DFT results

indium gallium zinc oxide InGaZnO₄ [P2/m], vacancy–W defect pair (V_Ga–W_In), with its cations ordered, in its lowest form at each charge / HSEsol (remark: the supercell may bias an open shell's anisotropy; not checked against measurements) / lowest principal value of the elastic dipole (positive if it expands the crystal) (charge +1, Fermi level at the valence band top): -1.7 eV / middle principal value of the elastic dipole (positive if it expands the crystal) (charge +1, Fermi level at the valence band top): 2.3 eV / highest principal value of the elastic dipole (positive if it expands the crystal) (charge +1, Fermi level at the valence band top): 4.8 eV
a stack of MoSe2, MoSe2 and WSe2 (bottom to top) in AbA CaC AbA stacking, sites lettered from the bottom, anions in capitals, strained to a common lattice / optB86b-vdW (remark: not checked against measurements) / lattice constant: 3.293 Å / interlayer binding energy (per interface): 24.88 meV/Å² / electrostatic potential step (vacuum above minus below): 41.7 mV / out-of-plane 2D polarization (positive upward): 0.369 pC/m
freestanding HfO₂ membrane with (011) faces and 12 cation layers, derived from the polar oIII polymorph (Pca2_1), polar axis c, 1×2 cell, with 1 × (O²⁻ added on the positive face and O²⁻ taken off on the negative face) per 74 Å² cell / PBEsol on r2SCAN+rVV10 geometries (remark: not checked against measurements) / surface energy (mean of both faces): 1.61 J/m2 / energy relative to the bulk monoclinic (P21/c) phase: 371.8 meV per cation / energy of the crystal that it was cut from relative to the bulk monoclinic (P21/c) phase: 60.0 meV per cation / energy change from the bare film (per pair of charges put on the faces, negative if favorable): -3.531 eV / vacuum level at the polarization's positive face minus that at its negative face: -0.03 eV
Gd,Ce-codoped m-HfO₂ (P21/c), 6.25% Gd and 3.12% Ce per cation site, compensating V_O on 1.56% of O sites, stress-free, one quasi-random Hf29Gd2CeO63 cell / r2SCAN+rVV10 / effective coordination number of O: 3.4 / mean bond length of O: 2.136 Å